Calculated properties

| crystal | symmetry | theory | remark | formation energy [eV per atom] |
|---|---|---|---|---|
| Ti2SiMoC4 | C2/m, No. 12 | DFT (PBEsol) | - | -0.30 |
| Cs2CdGeTe4 | I-42m, No. 121 | DFT (r2SCAN) | - | -0.76 |
| La2Au3Sn6 | I4mm | DFT (r2SCAN) | - | -0.54 |
| Hf3AlN | Cmcm, No. 63 | r²SCAN+SOC | doubtful: it includes the strain energy of another functional's geometry | -1.05 |
| Sc4CoCu3 | P4/mmm, No. 123 | AM05 | - | -0.26 |
| Y2In2SeS5 | Cm | r²SCAN+D3(BJ) | - | -1.57 |
| Y6Al2O | Fm-3m, No. 225 | hybrid DFT (HSE06) | doubtful: it includes the strain energy of another functional's geometry | -0.85 |
| calcium orthogermanate | P21/c, No. 14 | SevenNet-0 (machine-learned potential) | - | -2.58 |
| VCu2 | Immm, No. 71 | RPA@PBEsol | doubtful: it includes the strain energy of another functional's geometry | 0.12 |
| TiMoNiRu5 | Pmm2, No. 25 | DFT-LDA | - | -0.10 |
| Sc3Hf2TaPt6 | Cmmm, No. 65 | DFT (r2SCAN) | - | -1.05 |
| Nb6Pd7 | R-3m, No. 166 | PET-OMat-S (machine-learned potential) | - | -0.18 |
| MgPd2 | Pnma, No. 62 | DFT (r2SCAN) | - | -0.59 |
| HgInGa4Te8 | P-42m, No. 111 | DFT (r2SCAN) | - | -0.34 |
| SrGaP2O8 | C2/m | DFT (PBEsol) | - | -2.35 |
| BiSbTe3 | Cc | DFT (PBEsol) | - | -0.05 |
| Sr2RuZrO6 | P4/mmm, No. 123 | SevenNet-l3i5 (machine-learned potential) | - | -2.45 |
| AgInSn | F-43m, No. 216 | DFT (r2SCAN) | - | 0.14 |
| La5AgSe8 | I-4, No. 82 | vdW-DF2 | doubtful: it includes the strain energy of another functional's geometry | -1.85 |
| CsK5P2 | P3m1, No. 156 | rev-vdW-DF2 | doubtful: it includes the strain energy of another functional's geometry | -0.27 |
| Np2Pt2Tl | P4/mbm | DFT (PBEsol) | not the ground state | -0.18 |
| Sc3Cu2Si4 | C2/m | SevenNet-l3i5 (machine-learned potential) | - | -0.66 |
| manganese metagermanate | R32, No. 155 | r²SCAN+rVV10 | not the ground state | -1.87 |
| In4HgSe3 | P2/c, No. 13 | DFT-LDA | doubtful: it includes the strain energy of another functional's geometry | -0.43 |
| IrMn3Ag2 | Pm, No. 6 | DFT (r2SCAN) | - | -0.05 |
| Cd2AlIn3Se8 | R-3m | BEEF-vdW | doubtful: it includes the strain energy of another functional's geometry | -0.56 |
| UGeS | I4/mmm, No. 139 | DFT (PBEsol) | - | -0.99 |
| WNbPt2 | Cmmm | rSCAN | - | -0.44 |
| cadmium tin nitride | I-42d, No. 122 | RPA@r²SCAN | - | 0.15 |
| Ca2CrN3 | P-1, No. 2 | DFT-LDA | - | -1.37 |
| Co3Cu3Bi2 | Amm2, No. 38 | DFT (PBEsol) | - | 0.32 |
| MnFeSi2 | Fm-3m, No. 225 | hybrid DFT (HSE06) | doubtful: it includes the strain energy of another functional's geometry | 0.27 |